DFT results

| compound | case | method | remark | E_B(Zr 3d5/2) − E_B(substrate Zr 3d5/2) [eV] |
|---|---|---|---|---|
| hydroxyl-covered monoclinic ZrO2(-111) with a bridging OH density of 4.5 × 10¹⁴ cm⁻² | surface Zr atom (bonded to 6 O, and to P of the adsorbate; 1.6 Å below the adsorbate-free surface's top heavy atom) beside intact adsorbed PH3, surface coverage 0.75 nm⁻² | PBEsol ΔSCF on r2SCAN+rVV10 geometries | its lab check passed, but had no case like this; less sure for a transition metal in a compound | -0.25 |